| Crystal | Space group | Theory | Elastic-constant Debye temperature T<sub>D</sub> [K] |
|---|---|---|---|
| KLuS<sub>2</sub> | R-3m, rhombohedral | DFT-PBEsol | 296.3 |
| NaLuTe<sub>2</sub> | P6<sub>3</sub>/mmc, hexagonal | DFT-r2SCAN | 167.2 |